1. Sc2ZrNiCu2Ga3 in Amm2, orthorhombic: r2SCAN average QTAIM atomic volume of Sc 11.0 Å3, average QTAIM atomic volume of Zr 14.6 Å3, average QTAIM atomic volume of Ni 15.5 Å3, average QTAIM atomic volume of Cu 18.8 Å3, average QTAIM atomic volume of Ga 17.8 Å3
2. SrAu4 in C2/m: r2SCAN average QTAIM atomic volume of Sr 17.7 Å3, average QTAIM atomic volume of Au 23.4 Å3
3. Rh6ZnAl5 in Cmmm, orthorhombic: r2SCAN average QTAIM atomic volume of Rh 20.5 Å3, average QTAIM atomic volume of Zn 10.3 Å3, average QTAIM atomic volume of Al 5.0 Å3
4. CsHgCl3 in P32, trigonal: r2SCAN+rVV10 average QTAIM atomic volume of Cs 39.3 Å3, average QTAIM atomic volume of Hg 20.1 Å3, average QTAIM atomic volume of Cl 31.6 Å3
5. FeRu4Ga3 in P4/mmm, tetragonal: r2SCAN average QTAIM atomic volume of Fe 10.0 Å3, average QTAIM atomic volume of Ru 16.1 Å3, average QTAIM atomic volume of Ga 10.8 Å3
6. ErPdGa2 in Cmcm: r2SCAN average QTAIM atomic volume of Er 15.8 Å3, average QTAIM atomic volume of Pd 21.1 Å3, average QTAIM atomic volume of Ga 17.4 Å3
7. ErPO4 in I41/amd: r2SCAN average QTAIM atomic volume of Er 11.9 Å3, average QTAIM atomic volume of P 2.7 Å3, average QTAIM atomic volume of O 13.8 Å3
8. CaPt2Zn4 in P42/mnm, tetragonal: r2SCAN average QTAIM atomic volume of Ca 13.3 Å3, average QTAIM atomic volume of Pt 25.5 Å3, average QTAIM atomic volume of Zn 13.6 Å3
9. Y2Rh3PtIn2 in P3m1, trigonal: r2SCAN average QTAIM atomic volume of Y 14.8 Å3, average QTAIM atomic volume of Rh 21.4 Å3, average QTAIM atomic volume of Pt 24.5 Å3, average QTAIM atomic volume of In 19.0 Å3
10. Na2CaCeTe4 in P2/m, monoclinic: r2SCAN+rVV10 average QTAIM atomic volume of Na 10.2 Å3, average QTAIM atomic volume of Ca 14.7 Å3, average QTAIM atomic volume of Ce 21.3 Å3, average QTAIM atomic volume of Te 50.0 Å3
11. YIrH6 in R-3m, rhombohedral: r2SCAN average QTAIM atomic volume of Y 14.2 Å3, average QTAIM atomic volume of Ir 19.0 Å3, average QTAIM atomic volume of H 5.6 Å3
12. Hf2In4Ga in P4/mbm, tetragonal: r2SCAN average QTAIM atomic volume of Hf 16.9 Å3, average QTAIM atomic volume of In 25.3 Å3, average QTAIM atomic volume of Ga 20.6 Å3
13. Sr2Bi3 in Pnna: r2SCAN+rVV10 average QTAIM atomic volume of Sr 21.4 Å3, average QTAIM atomic volume of Bi 44.1 Å3
14. MgNiRhZn in F-43m, cubic: r2SCAN average QTAIM atomic volume of Mg 4.9 Å3, average QTAIM atomic volume of Ni 15.0 Å3, average QTAIM atomic volume of Rh 20.5 Å3, average QTAIM atomic volume of Zn 12.3 Å3
15. Ta4Ga2CN in P-3m1, trigonal: r2SCAN average QTAIM atomic volume of Ta 14.0 Å3, average QTAIM atomic volume of Ga 17.2 Å3, average QTAIM atomic volume of C 10.4 Å3, average QTAIM atomic volume of N 10.2 Å3
16. TaNbPdPt in P4mm, tetragonal: r2SCAN average QTAIM atomic volume of Ta 15.0 Å3, average QTAIM atomic volume of Nb 14.9 Å3, average QTAIM atomic volume of Pd 17.1 Å3, average QTAIM atomic volume of Pt 19.6 Å3
17. LaIrPdSi2 in I-4m2, tetragonal: r2SCAN average QTAIM atomic volume of La 20.1 Å3, average QTAIM atomic volume of Ir 22.2 Å3, average QTAIM atomic volume of Pd 18.0 Å3, average QTAIM atomic volume of Si 14.6 Å3
18. VFe2Pt8 in C2/m, monoclinic: r2SCAN average QTAIM atomic volume of V 9.1 Å3, average QTAIM atomic volume of Fe 9.7 Å3, average QTAIM atomic volume of Pt 16.6 Å3
19. V2Mn4Al3 in P-3m1, trigonal: r2SCAN average QTAIM atomic volume of V 12.4 Å3, average QTAIM atomic volume of Mn 15.5 Å3, average QTAIM atomic volume of Al 12.9 Å3
20. EuCu4Al8 in I4/mmm, tetragonal: r2SCAN average QTAIM atomic volume of Eu 18.3 Å3, average QTAIM atomic volume of Cu 18.2 Å3, average QTAIM atomic volume of Al 13.3 Å3
21. BaAg2F5 in C2/m, monoclinic: r2SCAN+rVV10 average QTAIM atomic volume of Ag 15.8 Å3, average QTAIM atomic volume of Ba 23.4 Å3, average QTAIM atomic volume of F 12.7 Å3
22. Ho2ZnS4 in Pnma, orthorhombic: r2SCAN average QTAIM atomic volume of Ho 15.4 Å3, average QTAIM atomic volume of Zn 13.3 Å3, average QTAIM atomic volume of S 30.3 Å3
23. Rh3Ir in I4/mmm, tetragonal: r2SCAN average QTAIM atomic volume of Rh 13.3 Å3, average QTAIM atomic volume of Ir 15.3 Å3
24. TiMnPt2Ga2 in P-3m1, trigonal: r2SCAN average QTAIM atomic volume of Ti 10.3 Å3, average QTAIM atomic volume of Mn 11.5 Å3, average QTAIM atomic volume of Pt 21.9 Å3, average QTAIM atomic volume of Ga 12.5 Å3
25. K3SmGa3B12S12I in P6322: r2SCAN average QTAIM atomic volume of K 24.2 Å3, average QTAIM atomic volume of Sm 18.8 Å3, average QTAIM atomic volume of Ga 12.5 Å3, average QTAIM atomic volume of B 5.8 Å3, average QTAIM atomic volume of S 31.6 Å3, average QTAIM atomic volume of I 66.1 Å3
26. Mg2Co3Cu in R-3m: r2SCAN average QTAIM atomic volume of Mg 5.8 Å3, average QTAIM atomic volume of Co 17.3 Å3, average QTAIM atomic volume of Cu 17.3 Å3
27. RbLuZnSe3 in Cmcm, orthorhombic: r2SCAN+rVV10 average QTAIM atomic volume of Rb 27.7 Å3, average QTAIM atomic volume of Lu 14.3 Å3, average QTAIM atomic volume of Zn 13.9 Å3, average QTAIM atomic volume of Se 35.7 Å3
28. Gd3Ru in Pnma, orthorhombic: r2SCAN average QTAIM atomic volume of Gd 25.4 Å3, average QTAIM atomic volume of Ru 33.4 Å3
29. HgIrBr6 in C2/m, monoclinic: r2SCAN+rVV10 average QTAIM atomic volume of Hg 22.1 Å3, average QTAIM atomic volume of Ir 15.7 Å3, average QTAIM atomic volume of Br 31.8 Å3
30. La2MoO6 in I-42m, tetragonal: r2SCAN average QTAIM atomic volume of La 19.9 Å3, average QTAIM atomic volume of Mo 11.0 Å3, average QTAIM atomic volume of O 16.4 Å3
31. RbAuBr4 in P21/c: r2SCAN+rVV10 average QTAIM atomic volume of Rb 28.3 Å3, average QTAIM atomic volume of Au 23.4 Å3, average QTAIM atomic volume of Br 35.9 Å3
32. MoNi4Pt3 in I4/mmm, tetragonal: r2SCAN average QTAIM atomic volume of Mo 12.7 Å3, average QTAIM atomic volume of Ni 10.2 Å3, average QTAIM atomic volume of Pt 16.5 Å3